Computed values

Formula & Space group & Theory & ΔH$_{f}$ [eV/atom] & observed \\
\hline
monoclinic MoVLiO$_{6}$ & C2/m, no. 12 & r2SCAN+rVV10 & -2.30 & - \\
kesterite Cu2CdGeS4 & I-4 & r2SCAN+rVV10 & -0.50 & - \\
LaBi3O6 & Ia-3 & DFT (PBEsol) & -1.77 & - \\
Mg15HfBeSi15As24P8 & P1 & r2SCANh & -0.45 & - \\
tellurium-I & - & r2SCAN+rVV10 & 0.00 & Te (amorphous): formation enthalpy = 2.7 kcal/mol (298 K, relative to crystalline Te) \\
trigonal Ti$_{4}$Hg$_{5}$Cu$_{2}$Te$_{6}$S$_{2}$ & P$\bar{3}$m1, no. 164 & DFT (r2SCAN) & -0.50 & - \\
CsNa2Hf6N9 & C2/m & DFT (r2SCAN) & -1.54 & - \\
monoclinic AuPO$_{3}$ & P2$_{1}$/c, no. 14 & DFT (r2SCAN) & -1.50 & - \\